amorphous HfAl2O5, one H2 molecule; transition-state theory on PBE0-D3(BJ) on r2SCAN+rVV10 geometries (remark: not checked against measurements; a learned potential made the glass; for the intact gas, which may also react with the glass; may be too low, as a cell with no path isn't counted; uncertain by an order of magnitude or more; a real film may be far more permeable; in some cells one of the path's saddles is unconfirmed, so the barrier may be too low); base-10 logarithm of the dilute-gas permeability P in mol/(m s Pa) at 25 °C, median across 4 cells: -41.6; base-10 logarithm of the dilute-gas permeability P in mol/(m s Pa) at 200 °C, median across 4 cells: -31.2; base-10 logarithm of the dilute-gas permeability P in mol/(m s Pa) at 400 °C, median across 4 cells: -26.0
SiO$_2$ (amorphous, ordinary density, from bond switching), one Cl2 molecule; transition-state theory on PBE0-D3(BJ) on r2SCAN+rVV10 geometries (remark: not checked against measurements; the glass is a bond-switching model; uncertain by an order of magnitude or more; a real film may be far more permeable); base-10 logarithm of the dilute-gas permeability P in mol/(m s Pa) at 200 °C, median across 5 cells: -33.5; base-10 logarithm of the dilute-gas permeability P in mol/(m s Pa) at 400 °C, median across 5 cells: -28.3; base-10 logarithm of the dilute-gas permeability P in mol/(m s Pa) at 900 °C, median across 5 cells: -22.8
silicon-rich hydrogenated amorphous silicon nitride (SiN:H) with 13% H (modelled as Si52N56H16), one N2 molecule; transition-state theory on PBE0-D3(BJ) on r2SCAN+rVV10 geometries (remark: not checked against measurements; the glass is a bond-switching model; for the intact gas, which may also react with the glass; may be too low, as a cell with no path isn't counted; uncertain by an order of magnitude or more; a real film may be far more permeable; in some cells the gas reacts beyond the saddle, or the gas is partly an ion, which semilocal DFT favours); base-10 logarithm of the dilute-gas permeability P in mol/(m s Pa) at 25 °C, median across 3 cells: -89.4; base-10 logarithm of the dilute-gas permeability P in mol/(m s Pa) at 200 °C, median across 3 cells: -62.1; base-10 logarithm of the dilute-gas permeability P in mol/(m s Pa) at 400 °C, median across 3 cells: -48.2
amorphous phase of InGaZnO$_4$, one Ar atom, at one cell's bottleneck, in a ring of 3 Ga, 2 In and 5 O atoms, centred 1.79 Å from the nearest atom of the undisturbed glass, closest contact Ar to O 2.47 Å; transition-state theory on r2SCAN+rVV10 (remark: not checked against measurements; a learned potential made the glass; bonds of the glass change; a lower path may be missing; uncertain by an order of magnitude or more; a real film may be far more permeable); cell-specific log10 permeability (mol/(m s Pa), dilute gas, T = 25 °C): -92.8; cell-specific log10 permeability (mol/(m s Pa), dilute gas, T = 200 °C): -63.6; cell-specific log10 permeability (mol/(m s Pa), dilute gas, T = 400 °C): -48.9
amorphous phase of In$_2$O$_3$, one H2 molecule, at one cell's bottleneck, in a ring of 4 In and 4 O atoms, centred 1.74 Å from the nearest atom of the undisturbed glass, closest contact H to O 1.67 Å; transition-state theory on r2SCAN+rVV10 (remark: not checked against measurements; a learned potential made the glass; bonds of the glass change; for the intact gas, which may also react with the glass; uncertain by an order of magnitude or more; a real film may be far more permeable); cell-specific log10 permeability (mol/(m s Pa), dilute gas, T = 25 °C): -50.0; cell-specific log10 permeability (mol/(m s Pa), dilute gas, T = 200 °C): -36.6; cell-specific log10 permeability (mol/(m s Pa), dilute gas, T = 400 °C): -29.8
amorphous phase of SnO$_2$, one Ar atom, at the limiting aperture of a single model cell, centered 1.53 Å from the closest atom of the undeformed glass, with a nearest contact of 2.51 Å from diffusant Ar to network O; transition-state theory on r2SCAN+rVV10 (remark: not checked against measurements; a learned potential made the glass; bonds of the glass change; what the saddle joins is unconfirmed; a lower path may be missing; the top is approximate, as no saddle converged; uncertain by an order of magnitude or more; a real film may be far more permeable); cell-specific log10 permeability (mol/(m s Pa), dilute gas, T = 25 °C): -105.4; cell-specific log10 permeability (mol/(m s Pa), dilute gas, T = 200 °C): -71.8; cell-specific log10 permeability (mol/(m s Pa), dilute gas, T = 400 °C): -54.7